Computed values

## ZnCoPdO4 in Imma, at 600 K
r2SCAN+U results
median free path of the heat carriers: 54 nm
median group velocity of heat-carrying phonons: 3.1 km s⁻¹
κ-weighted median phonon relaxation time: 15 ps

## cubic Sn<sub>2</sub>Ag<sub>3</sub>Ge<sub>3</sub>P<sub>6</sub> in I-43m, no. 217, evaluated at temperature T = 300 K
r2SCAN meta-GGA results
frequency ω at which the normalized cumulative κ<sub>L</sub> reaches 50%: 35 1/cm
frequency ω at which the normalized cumulative κ<sub>L</sub> reaches 90%: 279 1/cm